## gaseous InMe(O2CH), name: (formato)(methyl)indium
ωB97M-V//ωB97X-D3(BJ) results
In 5s character of the orbital vacated on vertical ionization: 33 %
In 5p character of the orbital vacated on vertical ionization: 31 %
C 2p character of the orbital vacated on vertical ionization: 19 %
O 2p character of the orbital vacated on vertical ionization: 6 %
vacated-MO fraction outside the free atoms' occupied AO shells (vertical ionization): 6 %
RMS radius of the orbital vacated by vertical ionization: 1.9 Å

## gaseous In(NH2)2, name: diamidoindium
ωB97M-V//ωB97X-D3(BJ) results
In 5s character of the orbital vacated on vertical ionization: 36 %
N 2p character of the orbital vacated on vertical ionization: 30 %
In 5p character of the orbital vacated on vertical ionization: 23 %
vacated-MO fraction outside the free atoms' occupied AO shells (vertical ionization): 6 %
RMS radius of the orbital vacated by vertical ionization: 1.9 Å

## gaseous In(OiPr)2, name: diisopropoxoindium
ωB97M-V//ωB97X-D3(BJ) results
In 5s character of the orbital vacated on vertical ionization: 38 %
O 2p character of the orbital vacated on vertical ionization: 32 %
In 5p character of the orbital vacated on vertical ionization: 14 %
C 2p character of the orbital vacated on vertical ionization: 6 %
H 1s character of the orbital vacated on vertical ionization: 4 %
vacated-MO fraction outside the free atoms' occupied AO shells (vertical ionization): 5 %

## gaseous InCl(OiPr), name: chloro(isopropoxo)indium
ωB97M-V//ωB97X-D3(BJ) results
In 5s character of the orbital vacated on vertical ionization: 40 %
O 2p character of the orbital vacated on vertical ionization: 18 %
Cl 3p character of the orbital vacated on vertical ionization: 15 %
In 5p character of the orbital vacated on vertical ionization: 15 %
vacated-MO fraction outside the free atoms' occupied AO shells (vertical ionization): 6 %
RMS radius of the orbital vacated by vertical ionization: 2.1 Å

## gaseous InCl(OMe), name: chloro(methoxo)indium
ωB97M-V//ωB97X-D3(BJ) results
In 5s character of the orbital vacated on vertical ionization: 41 %
O 2p character of the orbital vacated on vertical ionization: 19 %
Cl 3p character of the orbital vacated on vertical ionization: 16 %
In 5p character of the orbital vacated on vertical ionization: 15 %
vacated-MO fraction outside the free atoms' occupied AO shells (vertical ionization): 6 %
RMS radius of the orbital vacated by vertical ionization: 2.0 Å

## gaseous InCl2, name: indium dichloride
ωB97M-V//ωB97X-D3(BJ) results
In 5s character of the orbital vacated on vertical ionization: 43 %
Cl 3p character of the orbital vacated on vertical ionization: 36 %
In 5p character of the orbital vacated on vertical ionization: 16 %
vacated-MO fraction outside the free atoms' occupied AO shells (vertical ionization): 5 %
RMS radius of the orbital vacated by vertical ionization: 2.0 Å

## gaseous InCl2(AsH3), name: (arsine)dichloroindium
ωB97M-V//ωB97X-D3(BJ) results
In 5s character of the orbital vacated on vertical ionization: 40 %
Cl 3p character of the orbital vacated on vertical ionization: 26 %
In 5p character of the orbital vacated on vertical ionization: 20 %
vacated-MO fraction outside the free atoms' occupied AO shells (vertical ionization): 6 %
RMS radius of the orbital vacated by vertical ionization: 2.1 Å

## gaseous In(OH)2, name: dihydroxoindium
ωB97M-V//ωB97X-D3(BJ) results
In 5s character of the orbital vacated on vertical ionization: 45 %
O 2p character of the orbital vacated on vertical ionization: 33 %
In 5p character of the orbital vacated on vertical ionization: 15 %
vacated-MO fraction outside the free atoms' occupied AO shells (vertical ionization): 6 %
RMS radius of the orbital vacated by vertical ionization: 1.9 Å